First-principles data

According to HSE06, BeB2O4 (space group Cc) has a theoretical band gap of 9.8 eV.

At the TASK level, PdSiO2 (space group P63/mmc) shows a theoretical band gap of 0.0 eV.

At the r2SCAN level, Ti5HgB8 (space group P-6m2) shows a theoretical band gap of 0.0 eV.

At the r²SCANh level, Li5Sc4NbRh4CdSn5 (space group Cm) shows a theoretical band gap of 0.9 eV.

According to HSE06+D3, Sn2Sb2Se5 (space group P-3m1) has a theoretical band gap of 0.3 eV.

At the HSE06 level, BaY4Si3O13 (space group P63) shows a theoretical band gap of 6.2 eV.

In the lab, GeO2 (P42/mnm) shows a band gap of 4.68 eV (rutile). At the r2SCAN level, rutile GeO2 shows a theoretical band gap of 2.5 eV.

At the r²SCAN+rVV10 level, U8NbMo2Tc (space group Pmmm) shows a theoretical band gap of 0.0 eV.